Zr4AsN4Br2 in R-3m was studied in r2SCAN+rVV10, where its bulk modulus equals 75 GPa.

ordered BeGe0.5Si0.5P2 in I-4 was studied in r2SCAN+rVV10, where its density equals 2.97 g/cm³, its energy above competing phases equals 0 meV/atom and its cohesive energy equals 4.26 eV/atom.

Within HSE06, on the structure from r2SCAN+U, rhombohedral bismuth iron oxide is found to have an electronic permittivity in HSE06 of 6.31.

Within r2SCAN, Sc4Nb5C4N5 in P-3m1 (spin-orbit: if heavy) is found to have a logarithmic mean energy of the phonons that couple in r2SCAN, with any correction for spin-orbit coupling of 21.5 meV, a London penetration depth without defects in r2SCAN, with any correction for spin-orbit coupling of 71 nm, a coherence length without defects in r2SCAN, with any correction for spin-orbit coupling of 25 nm, a spread of the superconducting gap over the Fermi surface in r2SCAN, with any correction for spin-orbit coupling of 90 % and a product of λ and the phonons' mean square energy in r2SCAN, with any correction for spin-orbit coupling of 1145 meV².

Within r2SCAN, BaPdF5(11-2) surface in C2/c is found to have a surface energy of 0.4 J/m².

Cu2ZnSiTe2S2 in C2 was studied in r2SCANh, where its net magnetic moment equals 0.0 μB per atom.

Within r2SCAN, Th2NiB10 in Pbam is found to have a density of 7.94 g/cm³, an energy above competing phases of -55 meV/atom, a cohesive energy of 6.65 eV/atom and a states at Fermi level of 0.27 per eV per atom.

CaGa2O4 (monocalcium gallate) in Pnma (temperature: 300) was studied in HSE06, where its lattice thermal conductivity in its best direction at 300 K by the Boltzmann equation in HSE06 equals 8.20 W/(m K), its mean lattice thermal conductivity with one isotope of each element at 300 K by the Boltzmann equation in HSE06 equals 6.54 W/(m K), its share of the heat-carrying phonons' scattering that is by four-phonon collisions at 300 K by the Boltzmann equation in HSE06 equals 4.0 %, its free path beyond which half of the heat is carried at 300 K by the Boltzmann equation in HSE06 equals 51.3 nm, its lattice thermal conductivity along a at 300 K by the Boltzmann equation in HSE06 equals 8.20 W/(m K) and its lattice thermal conductivity along b at 300 K by the Boltzmann equation in HSE06 equals 5.00 W/(m K).